First-principles data

formula	symmetry	system	method	remark	result
Hf3ZrO8	I-42m	neutral Hf vacancy defect (site 1 of 2), 24-atom cell, from the pure elements	r²SCAN+rVV10	doubtful: it includes the strain energy of another functional's geometry	formation energy 17.25 eV
Ag2HfCl6	-	neutral Cl vacancy defect in a sheet, 36-atom cell	DFT (PBEsol)	-	theoretical largest Eg near the Fermi energy 1.523 eV; theoretical gap between the highest occupied and lowest unoccupied levels 0.264 eV
Nb14ZnSn	P4/mmm	neutral Nb vacancy (site 3 of 5), 32-atom cell	r²SCAN+D3(BJ)-ATM	-	N(E) within ~0.4 eV of EF 0.883 states/eV per atom
Sc2AlIn3N6	P31m	-	DFT (PBEsol)	-	GH 54.80 GPa; Young's modulus (Voigt–Reuss–Hill average) 146.5 GPa; highest Gamma-point phonon wavenumber of the calculated cell 657.4 1/cm; ΔH_mix relative to AlInN2 (P3m1) and ScInN2 (P3m1) -4.345 meV per atom; Poisson's ratio νH in the Hill approximation 0.336; vL (polycrystal) 6.447 km/s
NiCu3	C2/m	-	M06-SX	-	N(E) within ~0.4 eV of EF 0.183 states/eV per atom
rock-salt HfC	Fm-3m	C-site F, 1 in 16	HSE06 hybrid DFT	-	N(E) within ~0.4 eV of EF 0.152 states/eV per atom
Pt4BiSb3As4	R3	-	r2SCAN meta-GGA	-	average volume per atom 20.8 Å^3/atom
La5YSb6	C2/m	(010) surface plane, 13.6 Å film	r²SCAN+SOC	doubtful: it includes the strain energy of another functional's geometry	surface energy σ 1.00 J/m²